Q: What does Boltzmann equation in the hybrid HSE06 give for AsScTe (space group P4/nmm, tetragonal) (temperature: 300)?
A: The HSE06 average phonon linewidth-to-frequency ratio at room temperature is 2.5 % and the fractional contribution of the wave-like channel to κ_ph at room temperature (BTE, HSE06 force constants) is 5.55 %.

Task: estimate the Boltzmann equation in the hybrid HSE06 result for Ag3Te2 (space group P-421m).
Answer: HSE06 average phonon linewidth-to-frequency ratio at room temperature 10.5 %